Computed values

With r²SCAN+U, we obtain for monoclinic Na2Cu2(P2O7)F2 (C2/c) an E_hull of 0.0 meV/atom and a theoretical density of 3.67 g/cm3.

Calculations on rhombohedral BaMg4AgIn2 (R-3m) with r²SCAN yield a width of the hyperbolic frequency range of 0.00 eV and a mean interband ε″ (800–2500 nm) of 36.

With r²SCAN, we obtain for triclinic MnRhTiTe4 (P1) a (ρλ)_max (worst transport axis) of 88.5 ×10⁻¹⁶ Ω m² and a spin polarisation of the current of 10 %.

With r²SCAN+rVV10, we obtain for monoclinic Sc4SnBiTe2 (P2/m) a ⟨V_Bader⟩(Sc) of 12.6 Å3, a ⟨V_Bader⟩(Sn) of 38.3 Å3, a ⟨V_Bader⟩(Bi) of 39.5 Å3 and a ⟨V_Bader⟩(Te) of 38.8 Å3.